According to harmonic transition-state theory on rev-vdW-DF2, the SiCl₄* → SiCl₃* + Cl* step on ZrSi₂(021) with Si termination and axes c < a < b (remark: this method missed its lab check on barriers; DFT didn't follow the whole path) has a log10 of the forward rate constant in s⁻¹ (200 °C) of 9.2, a log10 of the forward rate constant in s⁻¹ (300 °C) of 9.7, a log10 of the forward rate constant in s⁻¹ (400 °C) of 10.1, a log10 of the backward rate constant in s⁻¹ (300 °C, per site at unit coverages) of -4.8 and a log10 of the reaction probability per collision from the gas (300 °C) of -3.1.